* I⁻ + MoCl3 dissociation channel of isolated MoCl3I⁻: ωB97M-V//ωB97X-D3(BJ) (remark: not checked against measurements) energy change on dissociation at 0 K 2.02 eV
* a-InGaZnO4, O atom (neighbours Ga at 1.84 Å (which has 5 O), In at 2.09 Å (5 O), In at 2.13 Å (6 O); 2.51 Å from the defect) at interstitial H (charge -1; as H on metal; nearest metals Ga at 1.8 Å, In at 2.0 Å, Ga at 2.9 Å, In at 2.9 Å and In at 3.0 Å): HSE06 on r²SCAN geometries (remark: such values missed their lab check; a learned potential made the glass; usually not the lowest form at this charge) ¹⁷O quadrupole coupling constant (C_Q) 3.24 MHz, quadrupolar asymmetry parameter η_Q 0.78
* hydroxylated α-Al2O3(0001), with 15.3 bridging OH per nm², reaction O-SiMe3* + Al2Me6 → O-Al2Me5* + SiMe4 (inhibitor's displacement; following O-H* + SiMe3(NMe2) → O-SiMe3* + HNMe2; the grafted Si is bonded to one O of the surface), 1.37 nm² cell: r²SCAN+rVV10 (remark: not checked against measurements; a higher saddle may lie on the way; a lower path may exist; crowded by its periodic images; other bonds change too) activation barrier from the adsorbed state 2.65 eV, transition-state energy relative to the separated reactants 1.90 eV, reverse barrier from the adsorbed products 3.07 eV, energetic span of the reaction path, desorption included (largest rise from any state to a later one) 2.65 eV
* AsCl3 adsorbed on α-cristobalite SiO2(101) with 4.9 single silanols per nm², coverage 0.61 per nm², intact: rev-vdW-DF2//r²SCAN+rVV10 (remark: the same calculation in r2SCAN+rVV10 missed its lab check) E_ad (negative values indicate attraction to the surface) -0.51 eV
* lone copper adatom at a B step on Cu(111) whose edge has tantalum in every second site: transition-state theory on PBEsol with r²SCAN+rVV10's prefactor (remark: the same calculation in r2SCAN+rVV10 missed its lab check on barriers; the adatom is metastable, as it's lower once it enters or rearranges the surface; the added element's arrangement is assumed; only a scale, as the barrier is under 3 kT) rate constant k(25 °C) per path for terrace hops 3.6e+11 s⁻¹, rate constant k(100 °C) per path for terrace hops 5.1e+11 s⁻¹, rate constant k(250 °C) per path for terrace hops 7.7e+11 s⁻¹, rate constant k(400 °C) per path for terrace hops 9.6e+11 s⁻¹
* aqueous-phase reaction of the F⁻ ion with the hydrogen-terminated Si10 cage that cleaves the SiH2-Si bond at an edge site representing the (100) surface, 3 additional explicit water molecules, 1 M etchant, direct pathway without adduct formation: r²SCAN-D4/SMD//B3LYP-D4 (remark: this method missed its lab check) free energy of the pre-reaction complex with respect to the isolated reactants at 25 °C 32.0 kJ mol⁻¹, Gibbs energy at 25 °C of transition state 1 (Si–F formation with Si–Si scission) with respect to the infinitely separated reactants 92.4 kJ mol⁻¹, Gibbs free energy of the intermediate (bond cleaved, new group on the central atom) relative to the separated reactants at 25 °C 77.2 kJ mol⁻¹, Gibbs free energy ΔG at 25 °C of the second transition state, in which the Si–O bond forms and hydrogen is transferred, referenced to infinitely separated reactants 88.5 kJ mol⁻¹, Gibbs free energy of the product complex relative to the separated reactants at 25 °C -8.6 kJ mol⁻¹
* gaseous TiCp(NH2), name: amido(cyclopentadienyl)titanium: ωB97M-V//ωB97X-D3(BJ) cation relaxation energy (E_relaxed − E_neutral geometry) -0.12 eV
* hydroxylated m-ZrO2(-111) with 4.5 bridging OH/nm², reaction Ru(tmm)(CO)3 → Ru(tmm)(CO)2* + CO (Ru(tmm)(CO)3 = tricarbonyl(trimethylenemethane)ruthenium) at a full inhibitor layer of butanethiol (bound by BuSH + OH* → C4H9S* + H2O; 3.0 per nm²), 1.33 nm² periodic slab, gas held at 10 Pa: transition-state theory on optB88-vdW//r²SCAN+rVV10 (remark: not checked against measurements; an unconfirmed saddle; with estimated vibrations) decadic logarithm of the rate coefficient in s⁻¹ for reaction out of the adsorbed state at 250 °C -4.6